Computed values

reaction Ru(Me-amd)2(CO)2* → Ru(Me-amd)2(CO)* + CO* on Ru(0001) precovered with 10.1 H per nm², 1.59 nm² cell, Me-amd: N,N'-dimethylacetamidinate | RPBE//rev-vdW-DF2 (remark: the search may have missed a lower arrangement of the layer; any barrier to entering the layer is left out) | transition-state level on the energy profile, with the gas-phase reactant as zero: 0.74 eV
*CH3CH(CH3)OH → *CH3CH(CH2)OH + *H on PF3*-precovered Rh(111), 3.0 PF3* nm⁻², slab cell with a surface area of 1.01 nm² | rev-vdW-DF2 (remark: this method missed its lab check on clean surfaces' barriers; any barrier to entering the layer is left out) | transition-state level on the energy profile, with the gas-phase reactant as zero: -0.23 eV
fragmentation of adsorbed Si2H6 into adsorbed SiH3SiH2 and one hydrogen adatom on the Si-terminated (112) face of tetragonal MoSi2 with silicon predeposited at an areal density of 16.9 atoms/nm², slab cell with a surface area of 1.24 nm² | r2SCAN+rVV10//rev-vdW-DF2 (remark: the same calculation in rev-vdW-DF2 missed its lab check on clean surfaces' barriers; the layer has a lower arrangement that the search missed; the surface itself rearranges; counts from the reactant's rearranged layer) | transition-state level on the energy profile, with the gas-phase reactant as zero: -0.03 eV
the reaction CH3OH* → CH2OH* + H* on Mo(110) precovered with 1.7 PhEt per nm², 1.75 nm² cell, PhEt: ethylbenzene | RPBE//rev-vdW-DF2 (remark: the search may have missed a lower arrangement of the layer; any barrier to entering the layer is left out) | transition-state level on the energy profile, with the gas-phase reactant as zero: 1.02 eV
reaction Ir(MeCp)(cod)* → Ir(cyclo[C(CH2)CHCHCHCH])(cod)* + H* on Ir(111), cod: 1,5-cyclooctadiene | RPBE//rev-vdW-DF2 | transition-state level on the energy profile, with the gas-phase reactant as zero: 1.05 eV